DFT results

* 4H-Ge in P63/mmc, +4.5% biaxial strain in the (0001) plane, other dimensions held: Tersoff (force field) E_strain 50.15 meV per atom, half-trace of the in-plane stress tensor (compression negative) 7.120 GPa
* In2MgGeO6 in P-6m2: DFT-PBE cell volume per atom 12 Å3/atom
* Ba3ZrTi2O9 in Pmm2, +2.4% biaxial strain in the (001) plane: DFT (r2SCAN) cell volume per atom 14 Å3/atom
* Nb2Ti4CN5 in P-3m1: DFT-PBEsol density of states N(E) averaged over approximately EF ± 0.4 eV 0.351 states/eV per atom
* Al3B5P8 in P3m1: PBE+D3(BJ) cell volume per atom 15 Å3/atom
* Zr2LaNaO6 in P4/mmm, at 12 GPa: revPBE+U bulk modulus K 199 GPa
* ScLuO2Br2 in P4mm, ε_biax = -3.6% in the (001) plane: revPBE calculated min. direct gap 3.986 eV
* Al3GaP3As in R3m, +3% [0001] uniaxial strain: MACE-MPA-0+D3(BJ) (machine-learned potential) cell volume per atom 21 Å3/atom
* Sn2GePb5 in P3m1, +1.5% [0001] uniaxial strain: DFT-PBEsol unit-cell parameter a 4.680 Å, unit-cell parameter c 31.41 Å, volumetric mass density 7.504 g/cm³, mean nearest-neighbour distance 2.851 Å, minimum distance from Ge to its nearest neighbors 2.754 Å, distance from Ge to its farthest first-shell neighbor 2.821 Å
* ZnCoO2 in P1: DFT-PBE cell volume per atom 12 Å3/atom
* V3Zr2N5 in R-3m: DFT-PBEsol (remark: doubtful: it includes the strain energy of another functional's geometry) heat of formation -1.4 eV per atom
* PtZrSi2 in Pmma, cell parameters taken from TiPtSi2: DFT (r2SCAN) calculated bandgap 0.0 eV